Computed values

[r2SCAN + T-matrix and Boltzmann transport] rutile SnO2 in P42/mnm, Be on Sn's site, charge -2, Be relaxed off the site, no free-carrier scattering, 1e20 defects/cm³, 300 K, relaxation-time approximation (remark: this method missed its lab check on dopants that give free carriers; the defect's scattering is probably a little low): phonon frequency (below which 50% of the heat is carried) = 2.3 THz, phonon mean free path (below which 50% of the heat is carried) = 67 nm
[r2SCAN + T-matrix and Boltzmann transport] 3C-SiC in F-43m, Mn on Si's site, neutral, 3 unpaired electrons, 1e20 defects/cm³, 300 K, relaxation-time approximation (remark: this method missed its lab check; leaves out scattering by the defect's spin or reorientation; rough, as its electronic state depends on the k-points; rough, as an atom is too loosely held to be harmonic; sensitive to a small gap between the defect's levels): phonon frequency (below which 50% of the heat is carried) = 9.7 THz, phonon mean free path (below which 50% of the heat is carried) = 34 nm
[r2SCAN + T-matrix and Boltzmann transport] zinc-blende InAs in #216, Ni at the In position, charge q = 0, 2S = 3, n_def = 1×10²⁰ cm⁻³, T = 300 K, BTE-RTA (remark: this method missed its lab check; leaves out scattering by the defect's spin or reorientation; the change in the bonds probably reaches beyond the atoms calculated; the host's gap nearly or wholly closes in this functional): phonon frequency (below which 50% of the heat is carried) = 0.98 THz, phonon mean free path (below which 50% of the heat is carried) = 400 nm
[PBEsol (partly with r2SCAN force constants) + T-matrix and Boltzmann transport] zinc-blende BP in F-43m, interstitial Ta, charge +1, no free-carrier scattering, 1e20 defects/cm³, 300 K, relaxation-time approximation (remark: the same calculation in r2SCAN missed its lab check on dopants that give free carriers; from a small supercell, whose images affect the defect strongly): phonon frequency (below which 50% of the heat is carried) = 2.5 THz, phonon mean free path (below which 50% of the heat is carried) = 160 nm
[HSE06 (partly with r2SCAN force constants) + T-matrix and Boltzmann transport] beta-Si3N4 in #176, Au interstitial, q = +1, defect density 1×10²⁰ cm⁻³, RTA at 300 K, without phonon-carrier scattering (remark: the same calculation in r2SCAN missed its lab check on dopants that give free carriers; the defect's scattering is probably a little low; this method makes the pure crystal's conductivity far too high): phonon frequency (below which 50% of the heat is carried) = 6.6 THz, phonon mean free path (below which 50% of the heat is carried) = 100 nm
[r2SCAN + T-matrix and Boltzmann transport] cubic diamond (C), Cu interstitial, charge 0, 1 unpaired e⁻, defect conc. 1E20/cm³, temp. 300 K, BTE-RTA (remark: this method missed its lab check; leaves out scattering by the defect's spin or reorientation; rough, as its electronic state depends on the k-points; rough, as an atom is too loosely held to be harmonic; the force constants are rough): phonon frequency (below which 50% of the heat is carried) = 3.8 THz, phonon mean free path (below which 50% of the heat is carried) = 1400 nm